{"compound": "Ta2W4Ga5B3", "space_group": "C2", "method": "r²SCAN", "average distance between Ga and its 2 nearest neighbours [Å]": 2.369}
{"compound": "BaZn2Al4Ga", "space_group": "Immm", "method": "r²SCAN", "average distance between Ga and its 2 nearest neighbours [Å]": 2.484}